Computed values

Compound  Symmetry  Case  Theory  Result
Zn6HfMg2  P6/mmm, No. 191  -  vdW-DF  calculated band gap 0.00 eV
Mn3VNb2  P4/mmm, No. 123  +3% biaxial strain in the (110) plane  MACE-MPA-0 (machine-learned potential)  volume 14.0 Å^3/atom